Computed values

Crystal, Symmetry, Case, Theory, Remark, Result
TaIrNiZn, "I-4m2, no. 119", "(1 0 0) surface, t_film = 5.8 Å", r²SCAN, -, density of states within about 0.2 eV of the Fermi level 0.772 states/eV per atom
LaInO, "P4/nmm, no. 129", "(1 0 0) surface, t_film = 4.0 Å", GAM, doubtful, density of states within about 0.2 eV of the Fermi level 0.614 states/eV per atom
ThCr2Si2-type BaRh2As2, "I4/mmm, no. 139", -, WC, -, density of states within about 0.2 eV of the Fermi level 0.709 states/eV per atom
HfZr2, P6/mmm, "(10-10) surface, 12.9 Å film", GGA-PBEsol, -, density of states within about 0.2 eV of the Fermi level 1.097 states/eV per atom
SrCu2As2, -, "(100)-oriented slab, approximately 11 Å thick, indexed in the unit cell of the ordered structure", HISS, -, density of states within about 0.2 eV of the Fermi level 0.250 states/eV per atom
BaIrNiAs2, "I-4m2, no. 119", "(1 0 0) surface, t_film = 6.0 Å", rev-vdW-DF2, -, density of states within about 0.2 eV of the Fermi level 0.344 states/eV per atom
Ta3Nb4Rh, "P4/mmm, no. 123", "(1 1 0) surface, t_film = 4.6 Å", HISS, doubtful, density of states within about 0.2 eV of the Fermi level 0.976 states/eV per atom
Sr3Pd2Ge4, -, "(110)-oriented slab, approximately 8 Å thick, indexed in the unit cell of the ordered structure", GGA-PBEsol, -, density of states within about 0.2 eV of the Fermi level 0.610 states/eV per atom
Nb5Mo4, "I4/mmm, no. 139", "(1 0 1) surface, t_film = 12.1 Å", HSE03, -, density of states within about 0.2 eV of the Fermi level 0.765 states/eV per atom
InAlAsSb, Pmmn, "(100) surface, 22.5 Å film", HSE, doubtful, density of states within about 0.2 eV of the Fermi level 0.299 states/eV per atom
Mg5Zn, "P4/mmm, no. 123", "(1 1 0) surface, t_film = 6.7 Å", HSE, -, density of states within about 0.2 eV of the Fermi level 0.418 states/eV per atom
Nb2CuZn3, P63/mmc, "(10-10) surface, 13.0 Å film", r²SCAN, -, density of states within about 0.2 eV of the Fermi level 0.619 states/eV per atom
Ir4RhAl5, "P4/mmm, no. 123", "(1 1 0) surface, t_film = 6.3 Å", r²SCAN, doubtful, density of states within about 0.2 eV of the Fermi level 0.442 states/eV per atom
In3Te, "P4/mmm, no. 123", "(1 1 0) surface, t_film = 13.9 Å", r²SCAN, -, density of states within about 0.2 eV of the Fermi level 0.341 states/eV per atom
U2Ir2Sn, "P4/mbm, no. 127", "(1 0 0) surface, t_film = 11.4 Å", BEEF-vdW, -, density of states within about 0.2 eV of the Fermi level 1.907 states/eV per atom; spin polarisation near the Fermi level 64.80 %; largest spin moment on one atom 2.394 μB
LaIr2Ge2, "P4/nmm, no. 129", "(1 0 0) surface, t_film = 4.3 Å", DFT-LDA, -, density of states within about 0.2 eV of the Fermi level 0.498 states/eV per atom
Lu2SnCl2, P-3m1, -, r2SCAN+D3(BJ), -, density of states within about 0.2 eV of the Fermi level 0.156 states/eV per atom
L12 TaIr3, Pm-3m, "(311) surface, 3.5 Å film", HSE, -, density of states within about 0.2 eV of the Fermi level 0.665 states/eV per atom
Cd2SSe, Pmmn, "(100) surface, 9.7 Å film", r²SCAN, -, density of states within about 0.2 eV of the Fermi level 0.113 states/eV per atom
Ca2PtAu, "Amm2, no. 38", -, r2SCAN+SOC, -, density of states within about 0.2 eV of the Fermi level 0.352 states/eV per atom; mean Fermi velocity 6.637 10⁵ m/s
TiPt2Al, -, "(110)-oriented slab, film thickness ~8 Å", HSE12s, -, density of states within about 0.2 eV of the Fermi level 0.478 states/eV per atom
Ti3Ru2Sn3, "P-62m, no. 189", "(10-10) surface, t_film = 18.8 Å", AM05, -, density of states within about 0.2 eV of the Fermi level 0.620 states/eV per atom
ordered Mg2In2.5Ga0.5, "P4/mmm, no. 123", -, r²SCAN, -, density of states within about 0.2 eV of the Fermi level 0.352 states/eV per atom
RuAl8, "I4/mmm, no. 139", "(1 0 1) surface, t_film = 14.2 Å", HSE12s, -, density of states within about 0.2 eV of the Fermi level 0.349 states/eV per atom
SrPd2Al, "R-3m, no. 166", "(10-10) surface, t_film = 10.0 Å", HSE, doubtful, density of states within about 0.2 eV of the Fermi level 0.394 states/eV per atom
SrAg2GeSi, "I4mm, no. 107", "(1 0 0) surface, t_film = 4.4 Å", GGA-PBEsol, -, density of states within about 0.2 eV of the Fermi level 0.648 states/eV per atom
Zr2PtSi2, "Immm, no. 71", "(1 0 0) surface, t_film = 5.7 Å", r²SCAN, -, density of states within about 0.2 eV of the Fermi level 0.667 states/eV per atom
Ta4NbC4, I4/m, "(001) surface, 8.9 Å film", HSE, doubtful, density of states within about 0.2 eV of the Fermi level 0.297 states/eV per atom
VPd5, Cmmm, -, r²SCAN, -, density of states within about 0.2 eV of the Fermi level 0.974 states/eV per atom; spin polarisation near the Fermi level 48.98 %; largest spin moment on one atom 1.642 μB
Hf2TiNi, "P4/mmm, no. 123", "(1 1 0) surface, t_film = 11.0 Å", r2SCAN+rVV10, -, density of states within about 0.2 eV of the Fermi level 1.066 states/eV per atom
Ti2TaNb8, "C2/m, no. 12", "(1 0 0) surface, t_film = 11.6 Å", GGA-PBEsol, -, density of states within about 0.2 eV of the Fermi level 1.446 states/eV per atom
FeCo4Pt, "P6/mmm, no. 191", "(10-10) surface, t_film = 3.5 Å", GGA-PBEsol, -, density of states within about 0.2 eV of the Fermi level 1.074 states/eV per atom; spin polarisation near the Fermi level -70.21 %; largest spin moment on one atom 2.782 μB